With harmonic transition-state theory on optB88-vdW//rev-vdW-DF2, we obtain for CH3CH2C(O)CCHCHCH(ads) → CH3CH2C(O)CCHCHC(ads) + H(ads) on the Co(0001) surface (remark: the same calculation in rev-vdW-DF2 missed its lab check on barriers) a log10 of the forward rate constant in s⁻¹ at 200 °C of 9.1, a log10 of the forward rate constant in s⁻¹ at 300 °C of 9.9, a log10 of the forward rate constant in s⁻¹ at 400 °C of 10.4 and a base-10 logarithm of the per-site reverse rate constant in s⁻¹ at 300 °C and unit coverages of 8.6. Calculations on adsorption system of HI on hydroxylated Al2O3(0001) (α phase), 15.3 bridging OH nm^-2 (coverage 0.73 per nm², intact) with HSE06-D3//r2SCAN+rVV10 (remark: not checked against measurements; at best metastable, as a reacted form is lower in r2SCAN+rVV10) yield a binding energy to the surface (negative if bound) of -0.51 eV. Calculations on an unsupported 8-cation-layer HfO2 (112) slab cleaved from the tetragonal P42/nmc phase (indexed on a 3.6 × 3.6 × 5.2 Å cell, with 3 HF taken up on each face per 36 Å² cell) with r2SCAN+rVV10 (remark: not checked against measurements; it may have no barrier to the lower form; only metastable) yield a mean bond length in cation plane 1 from each surface, averaged over both sides of 2.090 Å, a mean bond length in cation plane 2 from each surface, averaged over both sides of 2.099 Å, a mean bond length in cation plane 3 from each surface, averaged over both sides of 2.132 Å and a mean bond length in cation plane 4 from each surface, averaged over both sides of 2.127 Å. Calculations on an In atom (bonded to 5 O; 3.59 Å from the defect) at interstitial H (charge -1; as H on metal; nearest metals In at 1.9 Å, In at 2.1 Å, In at 3.6 Å, In at 3.7 Å and In at 3.8 Å) in amorphous In-Zn oxide (In:Zn = 2:1) with r²SCAN (remark: not checked against measurements; a learned potential made the glass; usually not the lowest form at this charge; without the cell's charged background, about 0.2 eV higher per unit of positive charge; with the core hole its sign may differ) yield an In 1s binding energy shift in the initial-state approximation, relative to the In mean in the pristine film of 0.35 eV and a defect-induced initial-state shift in the In 1s binding energy of the same atom of 0.08 eV. Calculations on SiH3N(C(CH3)(NCH3))(CH3)(ads) on Ru(10-15) with rev-vdW-DF2 yield an intra-adsorbate N–Si bond length of 1.87 Å and a longest intra-adsorbate Si-H bond length of 1.83 Å. Calculations on a surface O atom (bonded to H and Si, and to Ga of the adsorbate; donating an H bond to O; 0.1 Å below the adsorbate-free surface's top heavy atom) beside the adsorbed product of the step Ga-O-H* + Hf(NMe2)4 → Ga-O-Hf(NMe2)3* + HNMe2 (earlier: GaMe3 binds at O-H and loses Me as CH4, then H2O replaces the grafted group's Me with OH, releasing CH4 (twice)) on α-cristobalite SiO2(101) with 4.9 single silanols per nm² (coverage 0.61 per nm²) with r2SCAN+rVV10 (remark: the product may have lower forms) yield a length of the O–H bond of 0.98 Å, a length of the O–Si bond of 1.68 Å, an O–Ga(ads) bond length of 2.03 Å and a r(H···O) as hydrogen-bond donor of 2.08 Å. Calculations on the gas-phase reaction MoCl4(PMe3)2 + SiH4 → MoHCl3(PMe3)2 + SiH3Cl with PBE0-D3(BJ) (remark: not checked against measurements; oxidative addition wasn't searched) yield an enthalpy of activation at 298 K (one step, relative to separated reactants) of 129.0 kJ/mol and an entropy of the transition state relative to the separated reactants at 298 K and 1 bar, single step of -178 J/(mol K). Calculations on the reaction cyclo[CH2CH2CH2CHCH]* → cyclo[CH2CH2CHCHCH]* + H* on Si-terminated NiSi2(111) with rev-vdW-DF2 (remark: not checked against measurements) yield a surface reaction energy ΔE, each adsorbate in its own cell of 0.21 eV.